GGA-PBE run on Sn4CuAg11 [Pmm2, #25], +1.2% (001) biaxial strain (remark: doubtful: the k-mesh, or the interpolation on it, may be too coarse) finished: N(E) within ~0.4 eV of EF = 0.254 states/eV per atom
GGA-PBEsol run on Zr5HfN6 [Pmmm, #47], applied [010]–[100] shear of +1.8% finished: N(E) within ~0.4 eV of EF = 0.314 states/eV per atom, strain energy = 1.620 meV per atom, σ_shear = 2.356 GPa
GGA-PBE run on Sc10Ge3Si3 [P-62m] finished: N(E) within ~0.4 eV of EF = 0.682 states/eV per atom
GGA-PBE run on ordered Ta2.5Nb2.5Si3 [I-4, #82], +0.8% (001) biaxial strain finished: N(E) within ~0.4 eV of EF = 0.403 states/eV per atom, strain energy = 2.426 meV per atom, mean in-plane stress (negative in compression) = 3.141 GPa
PBE+D3(BJ) run on WNb3S7Se [P3m1], at 1.5 GPa (remark: doubtful) finished: N(E) within ~0.4 eV of EF = 0.532 states/eV per atom
WC run on Mg6O4SeS [P-3m1, #164] finished: N(E) within ~0.4 eV of EF = 0.045 states/eV per atom
MS2 run on LiInO [P4/mmm, #123] finished: N(E) within ~0.4 eV of EF = 0.155 states/eV per atom
GGA-PBE run on delta-MoN [P6_3mc, #186] (remark: doubtful: the average over energy may be far from the value at the Fermi level itself, and can even change the other way) finished: N(E) within ~0.4 eV of EF = 0.401 states/eV per atom
optB86b-vdW run on NbW3S4Te4 [Pm, #6], +2.4% (010) biaxial strain finished: N(E) within ~0.4 eV of EF = 0.352 states/eV per atom
r2SCAN meta-GGA run on NbZrN2 [R-3m, #166] finished: N(E) within ~0.4 eV of EF = 0.380 states/eV per atom
AM05 run on Al7CoTi4 [Imm2, #44], -1.5% (001) biaxial strain finished: N(E) within ~0.4 eV of EF = 0.582 states/eV per atom, strain energy = 5.151 meV per atom, mean in-plane stress (negative in compression) = -3.889 GPa
r2SCAN meta-GGA run on AlB2Sb3 [P-6m2, #187] finished: N(E) within ~0.4 eV of EF = 0.308 states/eV per atom